DFT-r2SCAN run on AgV₂S₄ (I4₁/amd, tetragonal) finished: net magnetic moment μ = 0.43 Bohr magnetons per atom